DFT (PBEsol) predicts that Bi incorporated on the As sublattice in trigonal In₄PAsSb₂ [P3m1, no. 156] (1 of 4 replaced) has a substitution energy of 0.64 eV. r2SCAN meta-GGA predicts that Bi incorporated on the Te sublattice in orthorhombic CsTe [Pbam, no. 55] (1 of 16 replaced) has a substitution energy of 1.15 eV. PET-MAD-S 1.6 (machine-learned potential) predicts that Nb incorporated on the Ti sublattice (site 2 of 3) in monoclinic MgTi₅Ni₆ [C2/m, no. 12] (1 of 10 replaced) has a substitution energy of 0.74 eV. PET-OMat-S (machine-learned potential) predicts that Na incorporated on the Sn sublattice in niggliite (PtSn) (1 of 16 replaced) has a substitution energy of 0.82 eV. HSE06 hybrid DFT predicts that Cu substituting for Mn in MnSe [I-4m2] (1 in 16) (remark: doubtful: it includes the strain energy of another functional's geometry) has a substitution energy of 2.30 eV. r2SCAN meta-GGA gives In substituting for Ag in AgAlTe2 [I-42d] (1 in 8) a substitution energy of 1.26 eV. MS1 gives Ga incorporated on the Sn sublattice in tetragonal BaIn₂Ir₄Sn₄ [I4̄2m, no. 121] (1 of 12 replaced) (remark: doubtful: it includes the strain energy of another functional's geometry) a substitution energy of 0.39 eV. DFT (PBEsol) gives In substituting for Ge (site 2 of 2) in La8PtGe5 [I-4] (1 in 10) a substitution energy of 1.29 eV.